Simulation summary

crystal & space group & functional & remark & energy of mixing ΔE_mix (reference states: InBr and InCl, both in space group Cmcm) [meV/atom] \\
\hline
Br₃ClIn₄ & Cm & LDA & doubtful: it includes the strain energy of another functional's geometry & 6.356 \\
BrClIn₂ & Pm & r²SCAN & doubtful: the cell and its end members may not have kept one structure & 6.946 \\